Calculated properties

Calculations on Hf4GeAlC2 in P-6m2 with SevenNet-l3i5 (machine-learned potential) yield an elastic constant C44 of 69.98 GPa.